Computed values

Crystal & Symmetry & Functional & Electron effective mass m* [m_e] & lab value \\
\hline
GaTiF$_5$ & C2/c, no. 15 & r²SCAN+U & 7.50 & - \\
K$_2$PdO$_2$ & Immm, no. 71 & r²SCAN & 3.40 & - \\
K$_2$B$_4$O$_5$(OH)$_4$ & Pbcn, no. 60 & r²SCAN & 0.65 & - \\
Rb$_5$KCl$_6$ & C2/m, no. 12 & r²SCAN+rVV10 & 0.44 & - \\
Li$_2$AgSb & F$\bar{4}$3m, no. 216 & r²SCAN & 0.15 & - \\
Na$_2$TlAsCl$_6$ & R3, no. 146 & r²SCAN+rVV10 & 2.00 & - \\
Be2GeCl6 & C2/c & r²SCAN & 1.40 & - \\
SnV$_3$O$_8$ & Cm, no. 8 & r²SCAN+U & 4.70 & - \\
C$_{12}$H$_{23}$PSe & P$\bar{1}$, no. 2 & r²SCAN+rVV10 & 2.00 & - \\
RbBiNiCl$_6$ & P312, no. 149 & r²SCAN+U+rVV10 & 16.00 & - \\
strontium oxide & P6$_3$/mmc, no. 194 & r²SCAN & 0.62 & SrO (Fm-3m): electron mass 0.77 m_e (polaron, Hall mobility) \\
Sr$_2$CrBr$_6$ & P2$_1$/c, no. 14 & r²SCAN+U+rVV10 & 14.00 & - \\
C$_5$H$_9$NO$_2$PbS & P2$_1$, no. 4 & r²SCAN+rVV10 & 1.70 & - \\
Bi4TaO8Cl & P4/mmm & r²SCAN & 0.33 & - \\
Ca$_2$Ru$_3$O$_8$ & C2/m, no. 12 & r²SCAN & 5.30 & - \\
Rb$_2$LiBS$_3$ & C2, no. 5 & r²SCAN+rVV10 & 2.60 & - \\
Li$_3$BiI$_6$ & C2, no. 5 & r²SCAN+rVV10 & 0.95 & - \\
C$_2$H$_7$N$_4$O$_5$PZn & P2$_1$/c, no. 14 & r²SCAN+rVV10 & 6.90 & - \\
CsCaUBr$_6$ & P$\bar{3}$1c, no. 163 & r²SCAN+U & 10.00 & - \\
BaNiScSe$_3$ & P$\bar{1}$, no. 2 & r²SCAN+rVV10 & 3.00 & - \\
KSrMoF$_6$ & P$\bar{3}$1c, no. 163 & r²SCAN+U & 0.60 & - \\
CuCo$_2$F$_9$ & C2, no. 5 & r²SCAN+U & 1.90 & - \\
Ba6Bi2SbAs & P21/c & r²SCAN+rVV10 & 0.23 & - \\
C$_6$H$_3$ONCl$_4$ & P$\bar{1}$, no. 2 & r²SCAN+rVV10 & 3.80 & - \\
Gd(TeO$_3$)Br & Pnma, no. 62 & r²SCAN & 3.30 & - \\
Li$_8$Sb$_2$S & Immm, no. 71 & r²SCAN & 0.44 & - \\
Ac$_2$CrO$_6$ & C2/c, no. 15 & r²SCAN & 10.00 & - \\
AgMnAsS$_3$ & P4$_3$22, no. 95 & r²SCAN & 0.56 & - \\
C3H5N3O2 & Pna21 & r²SCAN+rVV10 & 6.40 & - \\
KBaUBr$_6$ & P$\bar{3}$1c, no. 163 & r²SCAN+U & 13.00 & - \\
Sr$_3$ZrV$_2$O$_9$ & C2, no. 5 & r²SCAN+U & 1.40 & - \\
InF3 & Im-3 & r²SCAN & 0.50 & - \\